rearranged form of bare monoclinic HfO2(001), then modified (O replaced by 2 Cl: 2.8 per nm²), recoil ejection of HfCl from the surface, kick along the outward normal to the group HfCl as a whole with ligands that it shared with its neighbours, which has 5 Hf-O, 1 Hf-Cl and 1 Cl-Hf bonds to the surface and whose Hf lies 3.62 Å below the highest atom, 1.06 nm² cell at 0 K, one trajectory after a recoil of 25.31 eV, the departing fragment being the kicked atoms with any ligands that hung on them, less any that have broken away | r2SCAN molecular dynamics | largest surface-ward force on the departing fragment: 7.18 eV/Å | rise of the departing fragment at the greatest force: 0.68 Å